{"compound": "rhombohedral F3MoO3Rb3", "space_group": "R3", "method": "r²SCAN", "electronic permittivity by r2SCAN": 2.45}
{"compound": "cubic F6KNaSi", "space_group": "F-43m", "method": "r2SCAN+rVV10", "static dielectric constant": 4.0}
{"compound": "β-BH4Na", "space_group": "P42/nmc", "method": "r²SCAN", "formation energy [eV per atom]": -0.38, "lab value": "BH4Na (Fm-3m): formation enthalpy = -188.6 kJ/mol (298 K)"}
{"compound": "tetragonal Au2Si2Y", "space_group": "I4/mmm", "method": "r²SCAN", "highest vibration at Γ, without the longitudinal shift [cm⁻¹]": 481, "lowest optical vibration [cm⁻¹]": 48, "frequency of Y in step with its own copies [cm⁻¹]": 108}
{"compound": "CsRb2AlF6", "space_group": "F-43m", "method": "r²SCAN", "density [g/cm³]": 4.12, "energy above competing phases [meV/atom]": 9, "cohesive energy [eV/atom]": 4.53}
{"compound": "orthorhombic AsGa2InP2", "space_group": "Imm2", "method": "HSE06", "magnetic moment [μB per atom]": 0.00}
{"compound": "rhombohedral O6Pb2TeZn", "space_group": "R3m", "method": "r²SCAN", "density [g/cm³]": 8.96, "energy above competing phases [meV/atom]": 36, "cohesive energy [eV/atom]": 3.94}
{"compound": "KBaP", "space_group": "P-62m", "method": "r²SCAN", "calculated band gap [eV]": 1.02}